First-principles data

r²SCAN run on AsLaNNi2(1 5 2) slab [Cmcm], treated as non-magnetic finished: work function Φ = 3.42 eV
r²SCAN run on Ca3HoPd4 [P4/mmm] (remark: 4f levels left out) finished: calculated VBM–CBM gap = 0.00 eV
the study of a defect (r2SCAN+rVV10, against HSE06's band edges) run on monoclinic germanium phosphide [C2/m], Si(i) finished: defect formation energy E_f (EF at midgap, most favorable chemical potentials) = 2.13 eV, interstitial E_f at EF = Eg/2 (elemental chemical potential) = 1.70 eV
r2SCAN+rVV10 run on MnPd3Te8 [C2/m] (remark: the magnetic order is undecided) finished: highest magnetic moment on any atom = 3.72 μ_B, saturation magnetization = 0.00 T, unsigned degree of spin polarisation at EF = 0.00 %, lowest energy among non-FM spin configurations, referenced to FM = -2 meV per magnetic atom
GGA-PBEsol run on Sr2AlGe3 [Pnma] finished: net spin moment = 0.00 Bohr magnetons per atom
RPBE run on L12 Cu3Ag [Pm-3m], (110) surface finished: surface energy = 1.02 J m⁻²
r²SCAN run on YCuTe2 [P3m1] finished: enthalpy of formation = -1.06 eV per atom
r²SCAN run on Ge6Ir4Sr [I-42m] finished: enthalpy of formation = -0.47 eV per atom